First-principles data

Task: estimate the r2SCAN meta-GGA result for La3AgAl2 in P4/mmm.
Answer: reflectance (450 nm) 61 %, reflectance (550 nm) 58 %, reflectance (633 nm) 65 % and reflectance (650 nm) 65 %

Q: What does r2SCAN meta-GGA give for Ca6Zn5Ge in Cmmm (remark: metallic, and in good metals electrons carry most of the heat)?
A: The bulk over shear modulus is 1.43, the longitudinal sound speed is 4.53 km/s, the transverse sound speed is 2.73 km/s, the mean sound speed is 3.02 km/s, the Debye temperature is 310 K and the minimum lattice thermal conductivity is 0.66 W/(m K).

Task: estimate the r2SCAN+rVV10 result for TlIn2PaSe4 in P2/m.
Answer: volume 28.8 Å³ per atom

Task: estimate the r2SCAN meta-GGA result for LaAg2Sn2 in P4/nmm.
Answer: absorption of a small sphere in water (400 to 700 nm) 16 μm²/μm³ and absorption of a small sphere in water (700 to 1350 nm) 5.8 μm²/μm³

Q: What does r2SCAN meta-GGA give for Al3TiN4 in Pm-3m?
A: The plasma frequency is 4.57 eV, the rms Fermi velocity is 6.46 ×10⁵ m/s, the resistivity times mean free path is 15.2 ×10⁻¹⁶ Ω m² and the spin polarisation of current is 8 %.

Q: What does r2SCAN+rVV10 give for K2Cr2TiSe6 in C2/m?
A: The hole mass (along a) is 0.63 m_e, the hole mass (along b) is 0.65 m_e and the hole mass (normal to the ab plane) is 16 m_e.

Task: estimate the r2SCAN+U shifted to the HSE06 gap result for TiSb3(PO4)6 in R3.
Answer: refractive index at long wavelengths 1.81, electronic permittivity 3.26, refractive index at 589 nm 1.75, birefringence at long wavelengths 0.047, birefringence at 589 nm 0.075 and onset of direct absorption at 1 per μm 1.38 eV

Q: What does r2SCAN+rVV10 give for FrKPo4 in P4/mmm?
A: The plasma frequency is 6.59 eV, the rms Fermi velocity is 15.2 ×10⁵ m/s, the resistivity times mean free path is 18.7 ×10⁻¹⁶ Ω m², the lowest plasma frequency is 0.46 eV, the highest plasma frequency is 8.06 eV and the resistivity times mean free path along best axis is 12.6 ×10⁻¹⁶ Ω m².